GeBi2Te4, sheet | DFT-HSE06 (remark: doubtful) | electron affinity χ: 4.72 eV
WMoSe4, sheet | PBE0 | electron affinity χ: 3.30 eV